DFT (r2SCAN) run on tetragonal ZrNb4Ir5 [P4/mmm] finished: maximum ρλ over the transport axes = 9.11 ×10⁻¹⁶ Ω m²
DFT (r2SCAN) run on Ba3InGa4 [C2/m] finished: maximum ρλ over the transport axes = 48.9 ×10⁻¹⁶ Ω m²
r2SCAN+rVV10 run on monoclinic Mg2Sn2Bi [P2_1/m] finished: maximum ρλ over the transport axes = 17.0 ×10⁻¹⁶ Ω m²
DFT (r2SCAN) run on tetragonal Sr2Mg4Ga3Al [P-4m2] finished: maximum ρλ over the transport axes = 28.1 ×10⁻¹⁶ Ω m²
DFT (r2SCAN) run on tetragonal RuAgP [P4/nmm] finished: maximum ρλ over the transport axes = 51.3 ×10⁻¹⁶ Ω m²
DFT (r2SCAN) run on orthorhombic V2CrSi [Ama2] finished: maximum ρλ over the transport axes = 31.9 ×10⁻¹⁶ Ω m²
r2SCAN+U run on trigonal Ba3YFe2O8 [P-3m1] finished: maximum ρλ over the transport axes = 63.1 ×10⁻¹⁶ Ω m², current spin polarization = 100 %
DFT (r2SCAN) run on tetragonal RuRhIn2 [P4/mmm] finished: maximum ρλ over the transport axes = 14.2 ×10⁻¹⁶ Ω m²
DFT (r2SCAN) run on orthorhombic Y4PdGa3 [Pmm2] finished: maximum ρλ over the transport axes = 62.9 ×10⁻¹⁶ Ω m², current spin polarization = 9 %
DFT (r2SCAN) run on Ag2Zn3Ga3 [C2/m] finished: maximum ρλ over the transport axes = 18.1 ×10⁻¹⁶ Ω m²
DFT (r2SCAN) run on trigonal Ti4Sn2CN [P-3m1] finished: maximum ρλ over the transport axes = 47.4 ×10⁻¹⁶ Ω m²
DFT (r2SCAN) run on monoclinic Sr2InSnO6 [P2_1/c] finished: maximum ρλ over the transport axes = 48.8 ×10⁻¹⁶ Ω m², current spin polarization = -100 %
DFT (r2SCAN) run on rhombohedral Sr3Pd7Ag2 [R-3m] finished: maximum ρλ over the transport axes = 34.9 ×10⁻¹⁶ Ω m²
DFT (r2SCAN) run on Zr3Cu4Zn4 [C2/m] finished: maximum ρλ over the transport axes = 22.9 ×10⁻¹⁶ Ω m²
DFT (r2SCAN) run on Mg3ScS4 [I4/mmm] finished: maximum ρλ over the transport axes = 262 ×10⁻¹⁶ Ω m²
DFT (r2SCAN) run on tetragonal La2Pt4AgGe3 [P-4m2] finished: maximum ρλ over the transport axes = 33.5 ×10⁻¹⁶ Ω m²
DFT (r2SCAN) run on orthorhombic YRh2Sn4 [Pnma] finished: maximum ρλ over the transport axes = 117 ×10⁻¹⁶ Ω m²
DFT (r2SCAN) run on orthorhombic NiZn5 [Amm2] finished: maximum ρλ over the transport axes = 10.6 ×10⁻¹⁶ Ω m²
DFT (r2SCAN) run on hexagonal SmCo3B2 [P6/mmm] finished: maximum ρλ over the transport axes = 35.6 ×10⁻¹⁶ Ω m²
DFT (r2SCAN) run on tetragonal SrYPd2 [P4/mmm] finished: maximum ρλ over the transport axes = 14.2 ×10⁻¹⁶ Ω m²
DFT (r2SCAN) run on monoclinic MgNiZn11 [C2/m] finished: maximum ρλ over the transport axes = 13.7 ×10⁻¹⁶ Ω m²
DFT (r2SCAN) run on monoclinic Ca2YMgS4 [P2/m] finished: maximum ρλ over the transport axes = 32.1 ×10⁻¹⁶ Ω m²
DFT (r2SCAN) run on hexagonal BaPd3Si2 [P6/mmm] finished: maximum ρλ over the transport axes = 16.1 ×10⁻¹⁶ Ω m²
DFT (r2SCAN) run on YPd8Ag2 [C2/m] finished: maximum ρλ over the transport axes = 21.8 ×10⁻¹⁶ Ω m²
DFT (r2SCAN) run on rhombohedral RhAu6Zn12 [R-3m] finished: maximum ρλ over the transport axes = 30.4 ×10⁻¹⁶ Ω m²
DFT (r2SCAN) run on orthorhombic Ni8Ge2B3 [Pmmn] finished: maximum ρλ over the transport axes = 29.1 ×10⁻¹⁶ Ω m²
DFT (r2SCAN) run on tetragonal V5Mo4Zn [P4/mmm] finished: maximum ρλ over the transport axes = 26.4 ×10⁻¹⁶ Ω m²
r2SCAN+rVV10 run on monoclinic Ba6P2SBr2 [C2/m] finished: maximum ρλ over the transport axes = 73.0 ×10⁻¹⁶ Ω m², current spin polarization = -6 %
DFT (r2SCAN) run on rhombohedral Ca4Pt2AgAu [R-3m] finished: maximum ρλ over the transport axes = 13.3 ×10⁻¹⁶ Ω m²
DFT (r2SCAN) run on tetragonal EuZn2Si2 [I4/mmm] finished: maximum ρλ over the transport axes = 33.3 ×10⁻¹⁶ Ω m², current spin polarization = -15 %
DFT (r2SCAN) run on orthorhombic Cu3Ag [Cmmm] finished: maximum ρλ over the transport axes = 8.16 ×10⁻¹⁶ Ω m²
DFT (r2SCAN) run on Y3Ga3Ge2 [Cmcm] finished: maximum ρλ over the transport axes = 28.1 ×10⁻¹⁶ Ω m²